First-principles data

formula	space group	case	functional	remark	theoretical bandgap [eV]	experiment
Ag2 Au1 Br2 I3	P-1	in the K2AuI3Br2 lattice	BEEF-vdW	doubtful: the gap is so narrow that the bands may be crossed or inverted	0.1	-
Ba1 O3 Sn1	R-3	P = 5 GPa	BLYP+D3	-	2.6	Ba1 O3 Sn1 (cubic perovskite, Pm-3m) at ambient pressure: band gap = 3.0 eV (indirect, approximate)
Cr1 Zn3	I4/mmm	in the ferromagnetic phase	DFT (PBEsol)	-	0.0	-
Al2 Ir2 Mn1 Ru1 Zr2	P-4m2	-	DFT (r2SCAN)	-	0.0	-
NpB2Ge	R-3m	-	hybrid DFT (HSE06)	-	0.0	-
As3 P1 Ru2	Pm	(001) in-plane biaxial strain of +2.4%	DFT (PBEsol)	-	0.3	-
Ge3 Si1 Sn4	R3m	-	r2SCAN-L	-	0.0	-
HfSn2S4Se2	P-3m1	-	HSE06+D3(BJ)	-	1.6	-
SrPtPb	P213	+3% biaxial strain in the (001) plane	rSCAN	-	0.0	-
Mo4 Ti3	I4/mmm	(001) in-plane biaxial strain of +1.6%	hybrid DFT (HSE06)	-	0.0	-
Mg1 Se4 V2	C2/m	-	PBEsol+DMFT	-	0.0	-
Cl1 Fe1 O4 W1	Pmmn	all spins aligned parallel	r2SCAN+rVV10	-	1.5	-